{"compound": "amorphous In-Zn mixed oxide with a molar In-to-Zn ratio of 1:2", "system": "Zn atom (bonded to 4 O; 2.88 Å from the defect) at an O vacancy holding one H (charge -1; as H on metal; the missing O was bonded to 2 In and 2 Zn; nearest metals Zn at 1.9 Å, In at 2.1 Å, Zn at 2.4 Å, In at 2.5 Å and Zn at 2.9 Å)", "method": "HSE06 on r2SCAN geometries", "remark": "such values missed their lab check; a learned potential made the glass; it may ionize in a larger cell; metals trap two of the electrons, and in HSE06 such forms are almost never as stable as charge +1; includes a lasting rearrangement of the glass", "C_Q (e²qQ/h) of ⁶⁷Zn [MHz]": 21.0}
{"compound": "a-In–Ga–Zn–O with cation ratio In:Ga:Zn = 1:3:2", "system": "O atom (bonded to 2 Ga and 2 Zn; 3.08 Å from the defect) at interstitial H (charge +1; as a hydroxyl; nearest metals Ga at 2.3 Å, Zn at 2.4 Å, Zn at 2.5 Å, Zn at 2.7 Å and Ga at 2.9 Å)", "method": "LAK on r2SCAN geometries", "remark": "such values missed their lab check; a learned potential made the glass; includes a lasting rearrangement of the glass", "¹⁷O quadrupole coupling C_Q (eQV_zz/h) [MHz]": -2.85}
{"compound": "Ge(100)-2×1 saturated with one SH and one H per dimer (SH groups aligned on one side of the row)", "system": "band of the bend of GeH bonded to three Ge (8 modes per cell) at the reacting site after the step S-H* + HfCl4 → S-HfCl3* + HCl, 1.3 nm² per periodic cell", "method": "PBEsol", "remark": "the product may have lower forms", "intensity-weighted band centre (harmonic) [cm⁻¹]": 521}
{"compound": "hydroxylated monoclinic HfO₂(1̄11) with 2.3 terminal and 2.3 bridging OH/nm²", "system": "reaction O-Hf(C5H5)(NMe2)2* + O → O-HfO(C5H5)(NMe2)* + NMe2 (ligand's substitution by a radical; following O-H* + HfCp(NMe2)3 → O-Hf(C5H5)(NMe2)2* + HNMe2; the grafted Hf is bonded to two O of the surface), in-plane supercell area 1.31 nm²", "method": "rev-vdW-DF2//r2SCAN+rVV10", "remark": "not checked against measurements; other bonds change too", "net reaction energy including product desorption, from separated reactants to separated products [eV]": -2.86}
{"compound": "amorphous In-Ga oxide (In:Ga = 1:1)", "system": "O atom (bonded to 1 In and 2 Ga at 1.83 to 2.16 Å), defect-free, quenched sample 8", "method": "LAK on r2SCAN geometries", "remark": "such values missed their lab check; a learned potential made the glass", "¹⁷O quadrupole coupling C_Q (eQV_zz/h) [MHz]": 4.89}
{"compound": "am-Ga₂O₃", "system": "O atom (bonded to 3 Ga; 2.83 Å from the defect) at an O vacancy holding one H (charge -1; as H on metal; the missing O was bonded to 3 Ga; nearest metals Ga at 1.4 Å, Ga at 1.7 Å, Ga at 2.1 Å, Ga at 3.1 Å and Ga at 3.5 Å)", "method": "r2SCAN", "remark": "such values missed their lab check; a learned potential made the glass; metals trap two of the electrons", "¹⁷O quadrupole coupling C_Q (eQV_zz/h) [MHz]": 5.05, "asymmetry parameter η of the electric field gradient tensor": 0.46}
{"compound": "Ni3Si", "space_group": "Pm-3m", "system": "L12 structure, in tension along [110], other stresses relaxed", "method": "r2SCAN", "minimum phonon frequency over q-points commensurate with a small supercell at a tensile strain of 2.5% (excluding acoustic modes at Γ, imaginary given as negative) [THz]": 1.28}
{"compound": "surface reaction HCOOH* → CHOH* + O* over Rh(111) in the presence of 1.3 adsorbed acac groups per nm²", "system": "1.57 nm² cell, acac: acetylacetonate", "method": "RPBE//rev-vdW-DF2", "remark": "not checked against measurements", "ΔrE for separately adsorbed species [eV]": 0.28}